Calculated properties

Crystal; Space group; System; Method; Lattice thermal conductivity along c at 300 K by the Boltzmann equation in r2SCAN [W/(m K)]
CsCu3S2; No. 164; temperature: 300; r2SCAN; 1.13
CuAl4As3TeSe; No. 44; temperature: 300; r2SCAN; 5.93